Computed values

Crystal	Space group	System	Method	Remark	Result
adsorbate-free Ru (0001) facet	-	surface Ru atom (bonded to 9 Ru, and to Ga of the adsorbate; level with the adsorbate-free surface's top heavy atom; one of 3 alike) beside reacted GaMe3 (split into CH3Ga (on Ru) and 2 × CH3 (on Ru)), adsorption density 0.99 nm⁻²	r²SCAN on r²SCAN+rVV10 geometries	other products may be lower	Bader effective charge of ruthenium in the ground state -0.17 e; Bader charge of Ru with the core hole (hole charge included) -0.44 e; initial-state Ru 3d5/2 CLS range over like atoms (max − min) 0.07 eV
gaseous ReOF3	-	name: trifluorooxorhenium	ωB97M-V//ωB97X-D3(BJ)	-	weight of Re-centered 5d orbitals in the vertical-ionization hole orbital 68 %; weight of F-centered 2p orbitals in the vertical-ionization hole orbital 28 %; root-mean-square radius of the orbital emptied on vertical ionisation 1.3 Å
transition state (TS) of Si(OCH3)3(CH2CH2CH3)(g) + Si(NH2)4(g) → Si(NH2)(OCH3)2(CH2CH2CH3)(g) + Si(NH2)3(OCH3)(g)	-	singlet path, step 1 of 2; second reactant: a molecular model of an amino group; surface modeled: silicon nitride	ωB97X-D3(BJ)	-	Si–O distance (bond formed in the reaction) 2.18 Å; Mayer bond order (MBO) of the Si–O bond created during the reaction 0.30
the gas-phase dissociative ionization e⁻ + Ti(OMe) → Ti⁺ + OCH3 + 2 e⁻	-	-	r²SCAN-D4//ωB97X-D3(BJ)	not checked against measurements; a ground state's spin is unsure	0 K thermochemical threshold energy 10.64 eV
non-crystalline Al2O3 with 7.2 surface OH groups per square nanometer	-	reaction Mo(C6H6)2 → Mo(C6H6)* + C6H6 at a full inhibitor layer of acetic acid (bound by AcOH + OH* → C2H3O2* + H2O; 5.4 per nm²), less one molecule per cell,, cell footprint 1.11 nm², gas pressure set to 10 Pa	transition-state theory on r²SCAN+rVV10	not checked against measurements; a lower path may exist; a structure isn't fully relaxed; an unconfirmed saddle; one patch of a glass that a learned potential made; the reference layer relaxed to a lower form; the slab has a lower form; with estimated vibrations	log10 of the probability of reaction per gas-surface collision at 250 °C -22.7
[Cu(C7H5O2)(H2O)5]+ in water	-	octahedral, doublet, ligand bound by 1 carboxyl O; ligand, in any protonation state: benzoate	ωB97M-V/SMD//B3LYP-D4 with no outer waters	-	highest occupied molecular orbital (HOMO) energy -9.546 eV; lowest virtual orbital energy ε_L (possibly a diffuse state) -0.725 eV; continuum solvation free energy ΔG_solv -313.3 kJ mol⁻¹; electric dipole moment with respect to the center of mass 13.14 D
diamond cubic Si	Fd-3m	Bi on Si's site next to C on Si's site, charge +1, C3v symmetry	PBEsol at r²SCAN's lattice	-	mean bond length d_C–Si from the defect C to its 3 nearest Si atoms (64-atom host supercell, 1×1×1 k-mesh) 1.979 Å
gas-phase dissociative electron attachment e⁻ + Zr(NCO)(OMe)3 → Zr(NCO)(OMe)2 + OCH3⁻	-	-	PBE0-D3(BJ)//ωB97X-D3(BJ)	not checked against measurements	0 K thermochemical threshold energy 3.35 eV